| formula | symmetry | case | functional | remark | result |
|---|---|---|---|---|---|
| Mg3ZnAl3 | P63/m | Hg substituting for Al, 1 in 12 | PET-MAD-S 1.6 (machine-learned potential) | - | substitutional energy 0.0 eV |
| Cs2TaOCl5 | I4mm | neutral Cs vacancy, 36-atom cell, from the pure elements | SevenNet-0 (machine-learned potential) | - | energy of formation 3.4 eV |
| rhombohedral LaY2ScIn4 | R-3m | (11-20) facet, thickness t = 13.1 Å | DFT-LDA | doubtful: it includes the strain energy of another functional's geometry | surface energy 1.1 J m-2 |
| FrK2NbO4 | I-42m | - | GGA-PBEsol | - | average volume per atom 22 Å^3/atom |